DFT results

## Al5As4Sb (Cm), neutral Al vacancy (site 5 of 5), 50-atom cell, from the pure elements
r²SCAN+D4 results
remark: doubtful: it includes the strain energy of another functional's geometry
ΔE_f: 4.15 eV

## monoclinic TlAlI4 (P2_1/c), neutral He interstitial, 24 atoms per supercell, pure elements as reference
WC results
remark: doubtful: it includes the strain energy of another functional's geometry
ΔE_f: 0.05 eV

## tetragonal Ca2Pt3PdAl4 (P-4m2), neutral Pt vacancy (4-fold site), 40 atoms per supercell, pure elements as reference
r²SCAN+D3(BJ) results
ΔE_f: 2.40 eV

## trigonal YGa3Al2 (P-3m1), neutral Y vacancy, 36 atoms per supercell, pure elements as reference
PET-MAD-S 1.6 (machine-learned potential) results
ΔE_f: 3.41 eV

## rhombohedral La4Ni3Pb4 (R3), neutral antisite Ni on the Pb sublattice (7-fold site), 33 atoms per supercell, pure elements as reference
DFT-PBEsol results
ΔE_f: -0.59 eV

## triclinic Ga5PAs2Sb2 (P1), neutral antisite P on the Ga sublattice (site 2 of 5), 30 atoms per supercell, pure elements as reference
hybrid DFT (HSE06) results
remark: doubtful: it includes the strain energy of another functional's geometry
ΔE_f: 2.56 eV

## monoclinic MnRh2TeO8 (P2/m), neutral O vacancy (next to 1 Mn, 1 Rh and 1 Te), 24 atoms per supercell, pure elements as reference
DFT-PBEsol results
remark: doubtful
ΔE_f: 2.64 eV

## orthorhombic CuInTe2 (Pmn2_1), neutral antisite Cu on the Te sublattice (next to 3 Cu and 1 In), 32 atoms per supercell, pure elements as reference
DFT-PBEsol results
remark: doubtful: a label or description may not fit the structure that was computed
ΔE_f: 1.84 eV